Computed values

CuNbF6 (space group R-3) / r²SCAN / formation enthalpy: -2.8 eV atom⁻¹
PbMg(BO3)2 (space group R-3) / r²SCAN+rVV10 / calculated bandgap: 2.6 eV
zinc-doped InAs containing 47 mol% GaAs, with a dopant concentration of 10^16.1 cm⁻³, after growth in 10^−1 bar of hydrogen at 750 °C and anion share 0.2 followed by annealing at 400 °C / r²SCAN / log10 of the free hole concentration p in cm⁻³: 16.29 / base-10 logarithm of the equilibrium solubility in cm⁻³: 20.07 / supersaturation Δμ: -1.10 eV
5 µm of 2H-AlP, doped to 1e17 cm⁻³ / GGA-PBEsol / formation energy with respect to the binary compounds: 1.8 meV/atom
BeTlF5 (space group No. 82) / HSE / calculated bandgap: 4.8 eV
CH3 on Si(111) at −2.5% strain / LDA / E_graft: 0.268 eV per site / ionisation potential: 3.59 eV / electron affinity χs: 3.40 eV
Si: the Si(001) surface with 1 B, 2 Cl and 1 H added, structure e9865f / PBEsol / energy relative to the initial configuration: 0.15 eV
Ni4MgY (space group No. 216) / r²SCAN (remark: the magnetic order is undecided) / largest local moment: 0.16 μ_B / volume magnetization μ0M: 0.07 T / absolute value of the spin polarization at EF: 27 % / FM stabilisation energy against the most favourable competing order: 1 meV per magnetic atom
alpha-lead tin fluoride / r²SCAN / mass per unit volume: 6.84 g/cm^3 / cohesive energy (E_coh): 4.09 eV atom⁻¹ [measured: density 6.57 g/cm³ (tetragonal, X-ray density)]
LuAgTe2 (space group P3m1) / r²SCAN+rVV10 / formation enthalpy: -1.0 eV atom⁻¹
Ag (space group Fm-3m), no spin / r²SCAN+rVV10 / mass per unit volume: 10.58 g/cm^3 / cohesive energy (E_coh): 3.17 eV atom⁻¹ / density of states at the Fermi level: 0.255 per eV per atom [measured: Ag (Fm-3m): density 10.49 g/cm³ (at STP), cohesive energy 284 kJ/mol, or 2.94 eV per atom (0 K)]
YZnAsO (space group P4/nmm) / r²SCAN+rVV10 / mass per unit volume: 6.00 g/cm^3 / energy relative to the most stable decomposition products: -39 meV/atom / cohesive energy (E_coh): 5.05 eV atom⁻¹
CuLaCaO4 (space group No. 107) / r²SCAN / largest local moment: 0.77 μ_B / volume magnetization μ0M: 0.00 T / FM stabilisation energy against the most favourable competing order: -151.8 meV per magnetic atom
GaHf2Sb3 (space group No. 115), (001) face / GGA-PBE / specific surface energy: 0.8 J/m²
+1 charge state of ClV with one tin atom in a back position in 3C-SiC strained by (−2, −2, −2)% / PBE spin-spin tensor / zero-field splitting D: 1606 MHz / rhombic ZFS parameter: 68.3 MHz
sodium orthothioborate (space group No. 15) / r²SCAN / formation enthalpy: -1.1 eV atom⁻¹